DFT results

Compound; Symmetry; Case; lab value; Theory; Result
olivine Co2O4Si; -; -; bulk modulus 150.2 GPa (olivine); DFT (r2SCAN); compression modulus 152 GPa
rhombohedral InScSe2; R-3m, rhombohedral; -; -; hybrid DFT (HSE06); computed bandgap 0.49 eV
trigonal CrInO6Te; P-31c, trigonal; -; -; DFT (r2SCAN); compression modulus 176 GPa
Pr2SeS2; P-3m1; -; -; DFT (r2SCAN); r2SCAN Boltzmann-transport lattice thermal conductivity κ_l along the best-conducting direction at 300 K 2.34 W m-1 K-1
orthorhombic AsScTe; Pnma, orthorhombic; -; -; r2SCAN+rVV10; cell volume per atom 22.2 Å^3/atom
rhombohedral Al2Ce2Co15; R-3m, rhombohedral; -; -; DFT (PBEsol); "mean spin polarisation of the phonon-limited current 69 %; highest spin polarisation of the phonon-limited conductivity along any direction 81 %; unsigned mean current spin polarisation with phonon scattering alone 69 %; electron-phonon resistivity at 300 K along the direction of highest conductivity 63.22 μΩ cm"
trigonal Bi4Te; P-3m1, trigonal; -; -; HSE06+D3; magnetic moment 0.00 μ_B/atom
tetragonal Ir2Mn; I4/mmm, tetragonal; (102)-oriented surface; -; r2SCAN+rVV10; surface energy 2.90 J m⁻²